In3GaN2As2 (Cm); r2SCAN; ΔEf: -0.1 eV per atom
Rb2HgGeSe4 (I-42m, No. 121); PET-OMat-S (machine-learned potential); ΔEf: -0.7 eV per atom
Ge4TeS3Se4 (P1); PET-MAD-S 1.6+D3(BJ) (machine-learned potential); ΔEf: -0.3 eV per atom
intermetallic Mo2Ir5Pt (Amm2, No. 38); MACE-MPA-0 (machine-learned potential); ΔEf: -0.3 eV per atom
lanthanum bismuth oxide LaBiO4 (P2_1/c, No. 14); PBEsol+D3(BJ) (remark: doubtful: it includes the strain energy of another functional's geometry); ΔEf: -2.1 eV per atom
SrCaMg2Zn2Ge4 (C222, No. 21); PET-OMAD-S (machine-learned potential); ΔEf: -0.4 eV per atom
platinum tin niobium sulfide PtSnNb2S8 (Pm, No. 6); HSE06 (remark: doubtful: it includes the strain energy of another functional's geometry); ΔEf: -0.7 eV per atom
RbNiBr3 (rubidium nickel tribromide) (P6_3/mmc, No. 194); HSE06 (remark: not the ground state); ΔEf: -1.4 eV per atom
palladium platinum germanide PdPt5Ge3 (Amm2, No. 38); r²SCAN+SOC; ΔEf: -0.4 eV per atom
lutetium scandium carbide Lu5Sc3C6 (P1, No. 1); HSE06; ΔEf: -0.5 eV per atom
Ni2GeS4 (Fd-3m, No. 227); r2SCAN; ΔEf: -0.3 eV per atom
intermetallic FeCoPtNi (R3m, No. 160); HSE06 (remark: doubtful: it includes the strain energy of another functional's geometry); ΔEf: -0.1 eV per atom
intermetallic WCr5 (C2/m, No. 12); r2SCAN; ΔEf: 0.3 eV per atom
Mg3Ru (I4/mmm); HSE06 (remark: doubtful: it includes the strain energy of another functional's geometry); ΔEf: 0.0 eV per atom
barium lanthanum tantalum oxide Ba2LaTaO6 (C2/m, No. 12); PBEsol; ΔEf: -3.2 eV per atom
W4Mn5Cr3Ge2Si2 (Fmm2, No. 42); r2SCAN; ΔEf: 0.1 eV per atom